Computed values

1. Mn-substituted m-phase ZrO2 (P21/c) with a Mn cation fraction of 3.12% and a compensating O-vacancy fraction of 1.56%, fully relaxed, single Zr31MnO63 SQS: r²SCAN+rVV10 monoclinic angle 99.2 degrees, volume per cation site 35.09 Å³, net spin moment of the cell (from a start with parallel spins) 5 μB
2. the reaction Al(CH3CH(CH3)O)(N(CH3)2)* → Al(N(CH3)2)* + CH3CH(CH3)O* on Al-terminated Al3Ti(110): r²SCAN+rVV10//rev-vdW-DF2 (remark: the same calculation in rev-vdW-DF2 missed its lab check) activation barrier from the adsorbed reactant 1.12 eV
3. amorphous InGaZnO4, Zn atom (bonded to 4 O; 3.94 Å from the defect) at an O vacancy holding one H (charge +1; as H on metal; the missing O was bonded to 1 In and 3 Zn; nearest metals Zn at 1.8 Å, Zn at 2.0 Å, In at 2.2 Å, Zn at 2.6 Å and Ga at 3.3 Å): LAK on r²SCAN geometries (remark: such values missed their lab check; a learned potential made the glass) quadrupole coupling C_Q of ⁶⁷Zn 25.6 MHz
4. Ru in place of one Rh atom 5.2 Å below the Rh(110) surface: rev-vdW-DF2 (remark: this method missed its lab check on pure metals) substitution energy (Ru taken from solid Ru, Rh returned to solid Rh) 0.02 eV
5. disilicon dinitride oxide (space group Cmc21), Co at an interstitial site: r2SCAN (remark: a lower state may be missing) local moment on the Co atom (charge +1, in its PAW sphere) 1.88 μB, local moment on the Co atom (charge 0, in its PAW sphere) 1.25 μB, local moment on the Co atom (charge -2, in its PAW sphere) 0.85 μB
6. α-quartz SiO2(0001) with 9.7 geminal silanols per nm², ordered monolayer of the silanetriol C10H7F17O3Si (O-H* + R-Si(OH)3 → O-Si(OH)2R* + H2O, R = 1H,1H,2H,2H-perfluorodecyl), 3.25 molecules per nm², 2 per cell: rev-vdW-DF2 (remark: this kind of calculation missed its lab check; such tilts were far too large; the silanes aren't cross-linked) mean tilt of the tails from the surface normal 35.5 degrees
7. α-Al2O3 (space group R-3c), La on Al's site, neutral, La relaxed off the site, 1e20 defects/cm³: r²SCAN + T-matrix and Boltzmann transport (remark: this method missed its lab check) mean phonon-defect scattering rate from the mass change alone (2 THz) 1.8 ns⁻¹, mean phonon-defect scattering rate from the mass change alone (3 THz) 18 ns⁻¹, mean phonon-defect scattering rate from the mass change alone (4 THz) 220 ns⁻¹, mean phonon-defect scattering rate from the mass change alone (6 THz) 120 ns⁻¹, mean phonon-defect scattering rate from the mass change alone (8 THz) 75 ns⁻¹, mean phonon-defect scattering rate from the mass change alone (12 THz) 43 ns⁻¹
8. cation-deficient wurtzite AlN with 2.08% of cation sites vacant to compensate Zr on 6.25% of cation sites, fully relaxed, single Al44Zr3N48 SQS: r2SCAN (remark: the same calculation in r2SCAN+rVV10 missed its lab check) electromechanical coupling kt² 11.4 %
9. borophosphosilicate glass with three B and two P to 14 Si (modelled as Si28B6P4O75), reaction B-O + H2 → B-H + H-O of one molecule with one B-O bond, at one 1.37 Å bond picked as typical, with the attacked B bonded to 3 O, and the leaving O to 1 B and 1 Si at an angle of 138° to the bond, with the molecule beside it, before it reacts: r²SCAN+rVV10 (remark: the glass is a bond-switching model) Bader charge of the attacked B 2.44 e, Bader charge of the leaving O -1.64 e, Bader charge of the molecule's attacking H 0.01 e, Bader charge of the transferred H -0.01 e
10. gas-phase dissociative ionization e⁻ + InH3(NCMe) → InH2(NCMe) + H⁺ + 2 e⁻, NCMe: acetonitrile: r²SCAN-D4//ωB97X-D3(BJ) (remark: not checked against measurements) thermochemical threshold energy at 0 K 16.62 eV
11. gaseous LuO, name: lutetium monoxide: r²SCAN-D4//ωB97X-D3(BJ) (remark: not checked against measurements) vertical ionization energy 6.88 eV, adiabatic ionization energy 6.86 eV, vertical electron affinity 1.35 eV, adiabatic electron affinity 1.38 eV, anion vertical detachment energy 1.41 eV
12. the gas-phase reaction CH3CH2C(O)CHCHCCH → CH2C(O)CHCHCCH + CH3: RPBE//PBE0-D3(BJ) (remark: not checked against measurements) reaction enthalpy at 298 K 306.9 kJ/mol
13. amorphous HfO2 with 6.7 OH per nm², Mg atom (bonded to 6 C, and to 2 O of the surface) of intact adsorbed MgCp2, coverage 0.84 per nm²: PBEsol ΔSCF on r²SCAN+rVV10 geometries (remark: its lab check passed, but had no case like this; one small patch, and a learned potential made the glass; partly dissociated, with a bond stretched by over 18%; its calibration, in a metal, may not carry over) core-level Mg 2p3/2 binding energy (from the vacuum level of the adsorbate-free surface, calibrated to one measured line) 54.43 eV
14. indium gallium oxide (amorphous, 1 In per 1 Ga), O atom (bonded to 1 In and 2 Ga at 1.85 to 2.15 Å), quenched, defect-free, sample ID 3: r²SCAN with semicore states (remark: such values missed their lab check; a learned potential made the glass) quadrupole coupling C_Q of ¹⁷O 4.08 MHz
15. O vacancy near the interface of La-doped HfO2/SiO2 on Si(001), 1.8 Å into the amorphous HfO2 from interface 2, the first interface of SiO2 with HfO2, total charge +1, reaction: H in the O vacancy → the vacancy + H on a nearby anion: r2SCAN (remark: one path at one site in one model; the products have a lower arrangement; only H's modes are counted; not checked against measurements) zero-point correction to the forward barrier (with hydrogen) 0.009 eV, zero-point correction to the forward barrier (with deuterium) 0.006 eV, zero-point correction to the reverse barrier (with hydrogen) -0.086 eV, zero-point correction to the reverse barrier (with deuterium) -0.061 eV, zero-point correction to the reaction energy (with hydrogen) 0.094 eV, zero-point correction to the reaction energy (with deuterium) 0.067 eV
16. gas-phase reaction SiCl(CH3)3 + Si(OCH3)(OSiH3)3 → Si(CH3)3(OSi(OSiH3)3) + CH3Cl, second reactant: a molecular model of a methoxy group; surface modeled: silica: PW6B95-D3(BJ) on a saddle from the learned potential OrbMol-v2 (remark: not checked against measurements; DFT didn't confirm this saddle) transition-state electronic energy relative to the separated reactants (singlet path, step 1 of 2) 104.4 kJ/mol
17. wurtzite ZnO (space group P63mc), Ti on Zn's site, charge +2, no free-carrier scattering, 1e20 defects/cm³, averaged over directions: HSE06 (partly with r²SCAN force constants) + T-matrix and Boltzmann transport (remark: the same calculation in r2SCAN missed its lab check on dopants that give free carriers; the defect's scattering is probably a little low) lattice thermal conductivity at 300 K (free paths limited by boundaries to 20 nm) 9.19 W/(m K), lattice thermal conductivity at 300 K (free paths limited by boundaries to 100 nm) 17.3 W/(m K), lattice thermal conductivity at 300 K (free paths limited by boundaries to 1000 nm) 29.3 W/(m K)
18. the first transition state in the aqueous cleavage of the In-O bond of In(OH)2(H2O)-OIn(OH)2(H2O) (a cluster model of In2O3) by NH3, 3 further explicit waters, etchant at 1 mol/L, a path on which the metal first binds the new group; at this point: In-N forms: B3LYP-D4/C-PCM In-O distance (bond to the leaving group) 2.150 Å, magnitude of the imaginary frequency 154 cm-1, In-N distance (forming bond) 3.041 Å, angle between the forming bond and the bond to the leaving group 74 degrees
19. CsCl-type RuSi(110) with a flat, clean surface, 96 Å² surface cell: r²SCAN + Boltzmann transport (remark: this method missed its lab check on pure metals) diffuseness 1 - p of electron scattering (share of drift momentum lost, 0 if specular) 0.277, added resistivity times thickness per surface of a thick film (averaged over current directions) 9.09 μΩ cm nm, added resistivity times thickness per surface of a thick film (current along [001]) 4.47 μΩ cm nm, added resistivity times thickness per surface of a thick film (current along [1-10]) 13.91 μΩ cm nm, diffuseness 1 - p of electron scattering (share of drift momentum lost, 0 if specular) (before relaxation) 0.346, added resistivity times thickness per surface of a thick film (if it were fully diffuse) 32.80 μΩ cm nm
20. gaseous CHF2CF2CHF: ωB97M-V//ωB97X-D3(BJ) (remark: not checked against measurements) adiabatic electron affinity (the anion is in loosely held pieces) 2.53 eV
21. bare NiAl(110) surface, N atom (bonded to 2 C and Si, and to Al of the surface; one of 2 alike) of intact adsorbed SiMe2(NMe2)2, adsorption density 1.08 nm⁻²: RPBE ΔSCF on r²SCAN+rVV10 geometries (remark: its lab check passed, but had no case like this; the hole is probably overscreened in this small cell) core-level N 1s binding energy (from the Fermi level, calibrated to one measured line) 399.86 eV
22. gaseous BCl2(OEt), name: dichloro(ethoxy)borane: PBE0-D3(BJ)//ωB97X-D3(BJ) (remark: not checked against measurements; the ion is at best metastable; a dipole-bound anion wouldn't show in this basis) adiabatic electron affinity -0.22 eV
23. hydroxylated monoclinic-phase ZrO2 (-111), bridging OH site density 4.5 per nm², reaction O-H* + (O)2Zr(NMe2)2* → (O)3Zr(NMe2)* + HNMe2 (later ligand exchange; following O-H* + Zr(NMe2)4 → O-Zr(NMe2)3* + HNMe2 and then O-H* + O-Zr(NMe2)3* → (O)2Zr(NMe2)2* + HNMe2; the grafted Zr is bonded to four O of the surface), 1.33 nm² supercell: r²SCAN+rVV10 (remark: not checked against measurements; may be largely strain) desorption energy of the gaseous product 1.64 eV
24. clean Cu(111) surface, O atom (bonded to H and O, and to Cu of the surface) of intact adsorbed H2O2, adsorption density 1.14 nm⁻²: r²SCAN ΔSCF on r²SCAN+rVV10 geometries (remark: not checked against measurements; at best metastable, as a reacted form is lower) core-level O 1s binding-energy shift (relative to O bonded to H and O in gaseous H2O2, after adding the adsorbate-free surface's work function) -2.95 eV, initial-state part of the O 1s shift (relative to O bonded to H and O in gaseous H2O2, after adding the adsorbate-free surface's work function) 1.38 eV, final-state (screening) part of the O 1s shift (relative to O bonded to H and O in gaseous H2O2, after adding the adsorbate-free surface's work function) -4.33 eV